formula  space group  case  method  surface energy [J/m2]
Ni3Sb4(001)  C2/m, No. 12  5.2 Å thick film  PET-OMat-S (machine-learned potential)  0.3